Calculated properties

r²SCAN+rVV10 predicts that the Ag2SnTeSe2 (101) surface in Cmc2_1 has a surface energy of 0.4 J/m².